Calculations on barium bismuth oxide (Ba5Bi2O2) (No. 123) with LDA (remark: doubtful: the gap is so narrow that the bands may be crossed or inverted) yield a calculated smallest direct gap of 0.115 eV. With mBEEF, we obtain for PbSeS (No. 127) a formation energy of -0.3 eV per atom. Calculations on C6H3F3 (No. 15) (external pressure of 4.5 GPa) with r2SCAN+D3(BJ) yield a longest distance from H to its first shell of neighbours of 1.075 Å and a change in volume of -18.80 %. With EAM (force field), we obtain for PdCu2Al3 intermetallic (No. 123) (remark: doubtful: it relaxed to a cell whose proportions differ from the given one's by over 8%) a volume of 15 Å³ per atom. Calculations on Cs2SnBrI3 (No. 107) with HSE06 yield a lattice constant a of 6.223 Å, a lattice constant c of 18.84 Å, a density of 3.846 g/cm³ and a mean distance to the nearest neighbour of 3.230 Å. With Stillinger-Weber (force field), we obtain for Hg4ZnSeTe4 (No. 119) ((001)-plane biaxial strain: +2%) a volume of 32 Å³ per atom. With r2SCAN, we obtain for barium strontium yttrium oxide (BaSrY2O5) (No. 2) ((001)-plane biaxial strain: +1.5%) a volume of 17 Å³ per atom. Calculations on SnGeSSe3 (No. 11) with B1WC yield a calculated band gap of 1.0 eV. Calculations on vanadium telluride (V5Te8) (No. 12) with LDA yield a net magnetic moment of 0.6 μB per atom. With r2SCAN+rVV10, we obtain for nickel gallium sulfide (Ni2Ga2S5) (No. 194) a formation energy of -0.6 eV per atom. Calculations on Pt3SeS3Te2 (No. 156) (ordered P3m1 structure with 33% unlike-atom pairs) with vdW-DF-C09 yield a calculated band gap of 0.0 eV. With rev-vdW-DF2, we obtain for Sb2STe2 (No. 8) a hole mass (harmonic mean over directions) of 0.200 m_e. With HSE06, we obtain for YGa4 (P21/m) a density of states within about 0.2 eV of the Fermi level of 0.220 states/eV per atom. With PBEsol, we obtain for Ca3BiClBr2 (No. 123) an elastic constant C13 of 9.34 GPa, an elastic constant C33 of 75.92 GPa, an elastic constant C44 of 13.92 GPa, a Poisson's ratio (Hill average) of 0.241, a longitudinal speed of sound in a polycrystal of 3.874 km/s and a transverse speed of sound in a polycrystal of 2.262 km/s. With HSEsol, we obtain for manganese gallium silicide (Mn3Ga2Si) (No. 65) a calculated band gap of 0.0 eV. Calculations on Ge6SiO8 (No. 216) with SevenNet-0 (machine-learned potential) yield a bulk modulus of 35 GPa.